Compound; Space group; System; Theory; Remark; Result
RbLaW2O8; C2/m; W vacancy, site 4i at 0.3 0 0.07; r²SCAN with HSE06 band edges; -; number of unpaired electrons in the -6 charge state 0.00
Cs3AsS4; Pnma; N on S's site, site 4c at 0.21 0.25 0.75, in the growth that favours it most; r²SCAN+rVV10 with HSE06 band edges; -; formation energy with the Fermi level at midgap 3.06 eV
alpha-germanium selenide; -; neutral point defect V_{Se}, at the Se-rich extreme; r²SCAN+rVV10; -; defect formation enthalpy ΔHf 2.5 eV
MgHg3Se4; P-43m; point defect Hg_{Se}; DD-RSH-CAM; -; "(2+/+) defect level above the top of the valence band 1.02 eV; (2+/+) defect level below the bottom of the conduction band 0.01 eV; (+/0) defect level above the top of the valence band 1.04 eV; (+/0) defect level below the bottom of the conduction band 0.00 eV"
Ca2PtAl; R3m; -; r²SCAN+rVV10; -; "Fermi-level density of states g(EF) in the presence of SOC 0.70 per eV per atom; E_coh (SOC) 4.12 eV per atom"
fluorite-type thorium dioxide; -; Frenkel pair (V_O + O_i); DFT-r2SCAN; not checked against measurements; E_form for widely separated, fully ionized defects 4.96 eV
Cu2CoSn3S8 (01-12); R-3m; outermost layer S, subsurface Sn2S2 and, on the other side, outermost layer Cu, subsurface CoSnS4; DFT-r2SCAN; -; "average surface energy of the two slab faces 0.50 J/m^2; mean direction-averaged surface stress (tensile positive) 1.4 N/m"
CaPdTeO6; P-31c; (10-12) surface, ending in 2 O over 2 O and PdTe; DFT-r2SCAN; -; "filled surface-state position with respect to the VB maximum 1.33 eV; depth of empty surface states below the conduction band minimum 0.27 eV; directionally averaged tensile surface stress 0.7 N/m"